DFT results

compound & system & theory & remark & result \\
\hline
an adlayer of atomic O on Si-terminated hexagonal MoSi2(10-11) & 1.07 nm² cell & RPBE//rev-vdW-DF2 & not checked against measurements; the surface itself rearranges; at best metastable in rev-vdW-DF2; lies above a mixture of thinner and denser layers in rev-vdW-DF2; may be far too high, as forms that rebuild the surface were set aside & mean energy of formation per adsorbate from O$_{2}$(g) at 16.9 per nm² -3.04 eV \\
Mo(111) slab with a HCOO adsorbate layer & 1.2 nm² of surface per periodic cell & rev-vdW-DF2 & the surface itself rearranges; at best metastable in rev-vdW-DF2; a forced packing, past saturation & ΔE$_{f}$ per adsorbate at θ = 13.3 nm⁻² (ref. H$_{2}$O(g), CH$_{4}$(g), H$_{2}$(g)) 1.46 eV \\
layer of N adatoms on the (111) surface of Ni & 0.85 nm² of surface per periodic cell & RPBE//rev-vdW-DF2 & not checked against measurements; the surface itself rearranges; at best metastable in rev-vdW-DF2 & mean energy of formation per adsorbate from N$_{2}$(g) at 14.2 per nm² 0.89 eV \\
adlayer of RuCp on Ru(0001) & 1.59 nm² of surface per periodic cell & r2SCAN+rVV10//rev-vdW-DF2 & not checked against measurements & average formation energy per adsorbate at a coverage of 4.4 nm⁻², relative to bulk Ru and gas-phase CH$_{4}$ and H$_{2}$ 5.79 eV \\
an adlayer of NiCp on Al/Ni-terminated NiAl(110) & 0.94 nm² cell & r2SCAN+rVV10//rev-vdW-DF2 & not checked against measurements & average formation energy per adsorbate at a coverage of 1.1 nm⁻², relative to bulk Ni and gas-phase CH$_{4}$ and H$_{2}$ 5.62 eV; average formation energy per adsorbate at a coverage of 2.1 nm⁻², relative to bulk Ni and gas-phase CH$_{4}$ and H$_{2}$ 5.69 eV; average formation energy per adsorbate at a coverage of 3.2 nm⁻², relative to bulk Ni and gas-phase CH$_{4}$ and H$_{2}$ 5.90 eV; average formation energy per adsorbate at a coverage of 4.3 nm⁻², relative to bulk Ni and gas-phase CH$_{4}$ and H$_{2}$ 6.12 eV \\
Ti adatoms on the Al-terminated (110) surface of γ-TiAl & 1.37 nm² of surface per periodic cell & RPBE//rev-vdW-DF2 & not checked against measurements & average formation energy per adsorbate with respect to solid Ti, 0.7 adsorbates/nm² 0.46 eV; average formation energy per adsorbate with respect to solid Ti, 17.5 adsorbates/nm² 0.08 eV; average formation energy per adsorbate with respect to solid Ti, 19.0 adsorbates/nm² 0.11 eV \\
an adlayer of atomic N on Ni/Si-terminated NiSi(111) & 1.16 nm² cell & r2SCAN+rVV10//rev-vdW-DF2 & not checked against measurements; the surface itself rearranges & mean energy of formation per adsorbate from N$_{2}$(g) at 5.2 per nm² -0.86 eV; mean energy of formation per adsorbate from N$_{2}$(g) at 10.4 per nm² -0.84 eV; mean energy of formation per adsorbate from N$_{2}$(g) at 15.5 per nm² -0.60 eV \\
an adlayer of atomic C on Si-terminated MnP-type RhSi(011) (axes b < a < c) & 1.58 nm² cell & optB88-vdW//rev-vdW-DF2 & not checked against measurements; the surface itself rearranges; at best metastable in rev-vdW-DF2 & E$_{form}$ per adsorbate (mean, 10.7 nm⁻², reference states CH$_{4}$(g), H$_{2}$(g)) 2.96 eV \\